Calculated properties

At the TASK level, an O vacancy with added 2 H near the interface of amorphous HfO2 on amorphous InGa3Zn2O8 (0.7 Å into the amorphous InGa3Zn2O8 from interface 1) (remark: one site in one model; one charge is only metastable; the passivant doesn't stay bonded at the defect; includes a wider rearrangement of the stack; the same calculation in HSE06 missed its lab check) shows an E_t − E_v (+4/+3), a-InGa3Zn2O8 of 3.98 eV.

According to r²SCAN, Ga_i near the a-Al2O3/a-InGa3Zn2O8 interface (1.8 Å into the amorphous InGa3Zn2O8 from interface 1, bonded to 4 O at charge +3, bonded to 3 O + 1 Zn at charge +1) (remark: one site in one model; one charge is only metastable; the glass itself may hold the carrier; includes a wider rearrangement of the stack; not converged with the cell's size; an unsure charge correction; its depth differs with its charge; the same calculation in HSE06 missed its lab check) has an E_t − E_v (+3/+2), a-InGa3Zn2O8 of 2.35 eV and an E_t − E_v (+3/+1), a-InGa3Zn2O8 of 1.86 eV.